Compound, Space group, Theory, Average volume per atom [Å³/atom]
CaZnAsI, R-3m, LDA, 25.7